Computed values

HSE06 run on NbIr2 [Cmcm] finished: calculated electronic band gap = 0.0 eV
HSE06 run on MnTe5F [P-1] finished: total magnetic moment per atom = 0.6 μB per atom
PET-OMat-S (machine-learned potential) run on CrGaB2O6 [R-3] finished: G_Hill = 102.6 GPa, Young's modulus (Voigt–Reuss–Hill average) = 258.4 GPa, second-order elastic constant C11 = 402.3 GPa, second-order elastic constant C12 = 126.2 GPa, second-order elastic constant C13 = 94.29 GPa, second-order elastic constant C33 = 237.3 GPa
optB88-vdW run on Sr2SnS3 [C2/c] (remark: doubtful) finished: orientationally averaged effective hole mass (harmonic average) = 0.569 m₀